tetragonal MgCdGe2As4 [I-4, #82]; r2SCAN+rVV10; shear modulus: 30 GPa; Young's modulus E: 77 GPa
half-Heusler ZrRhSb, (2 1 0) slab; r²SCAN (remark: may be polar); γ_surf: 1.9 J/m^2
wurtz-stannite Cu2CdSiS4; r²SCAN; shear modulus: 31 GPa; Young's modulus E: 82 GPa
AgZn2InTe4 [I-42m]; r²SCAN; hole effective mass in the heaviest direction: 0.56 mₑ; VB1–VB2 splitting at the VBM: 0.00 eV; minimum VB1–VB2 splitting over states near the VBM: 0.00 eV; energy separation between the VBM and the opposite-spin valence band edge: 0.00 eV